DFT results

Formula & Space group & System & Theory & Remark & Result \\
\hline
Sr2As & I4/mmm & (101) surface, ending in half a plane of Sr over Sr and As & r²SCAN+rVV10 & - & E_surf 0.52 J/m^2 \\
iodine oxytrifluoride & P2_12_12_1, orthorhombic & (001)-oriented surface, top layer F, then F and I, from the bulk band edges & HSE & - & VBM depth below vacuum 9.67 eV \\
uranium technetium carbide (UTcC2) & Pnma, orthorhombic & (001)-oriented surface, top layer C, then U & r²SCAN & - & direction-averaged surface stress (tensile positive) -0.4 N/m \\
Ga2MgSiN4 & I-42m, tetragonal & Mg(Ga) center & r²SCAN with HSE06 band edges & further charges may be stable & emission FWHM at 300 K for electron capture in charge state 0 0.52 eV \\